First-principles data

Task: estimate the r²SCAN result for ZrZnPbAl (Pmmm) (remark: doubtful).
Answer: mean magnitude of the group velocity on the Fermi surface 6.245 10⁵ m/s

Q: What does r²SCAN give for Cd3S2Se4Zn3 (Pm)?
A: The cell length a is 7.107 Å, the lattice constant b is 4.091 Å, the unit cell dimension c is 10.13 Å, the ρ_calc is 5.150 g/cm^3, the average nearest-neighbor distance is 2.458 Å and the ∠(a, c) of the conventional cell is 90.26 °.

Q: What does MS0 give for Co2HfGe2 (I4/mmm)?
A: The electronic DOS in a window of about ±0.2 eV centered on the Fermi energy is 0.414 states/eV per atom.

Task: estimate the HSE06+D3 result for HSScSe (Cmc21).
Answer: volume per atom 21.9 Å³ per atom